Computed values

Compound  Space group  Functional  Result
Mn2Ge  P63/mmc  r²SCAN  percent change of axes for 1 percent of volume (a) 0.30; percent change of axes for 1 percent of volume (c) 0.40
Ba2Bi2O5  P2_1/c  r²SCAN  percent change of axes for 1 percent of volume (a) 0.39; percent change of axes for 1 percent of volume (b) -0.02; percent change of axes for 1 percent of volume (c) 0.63
AgZnPS4  Pna21  r²SCAN  percent change of axes for 1 percent of volume (a) 0.39; percent change of axes for 1 percent of volume (b) 0.32; percent change of axes for 1 percent of volume (c) 0.30
BaLa2TiN4  Cmcm  r²SCAN  percent change of axes for 1 percent of volume (a) 0.34; percent change of axes for 1 percent of volume (b) 0.37; percent change of axes for 1 percent of volume (c) 0.29
NdAuGe  P6_3mc  r²SCAN  percent change of axes for 1 percent of volume (a) 0.15; percent change of axes for 1 percent of volume (c) 0.70
Bi2TeO6  P21/c  r²SCAN  percent change of axes for 1 percent of volume (a) 0.18; percent change of axes for 1 percent of volume (b) 0.45; percent change of axes for 1 percent of volume (c) 0.42
γ-ZrH  P42/mmc  r²SCAN  percent change of axes for 1 percent of volume (a) 0.39; percent change of axes for 1 percent of volume (c) 0.22
Sb2TeS5  Cmcm  r2SCAN+rVV10  percent change of axes for 1 percent of volume (a) 0.07; percent change of axes for 1 percent of volume (b) 0.80; percent change of axes for 1 percent of volume (c) 0.13
LaVO4 (lanthanum orthovanadate)  P2_1/c  r²SCAN  percent change of axes for 1 percent of volume (a) 0.27; percent change of axes for 1 percent of volume (b) 0.33; percent change of axes for 1 percent of volume (c) 0.30
Cs3In2Br9  P6_3/mmc  r2SCAN+rVV10  percent change of axes for 1 percent of volume (a) 0.32; percent change of axes for 1 percent of volume (c) 0.37
CdAlBiTe  R3m  r2SCAN+rVV10  percent change of axes for 1 percent of volume (a) 0.35; percent change of axes for 1 percent of volume (c) 0.30
manganese metatitanate-I  -  r2SCAN+U  percent change of axes for 1 percent of volume (a) 0.26; percent change of axes for 1 percent of volume (c) 0.48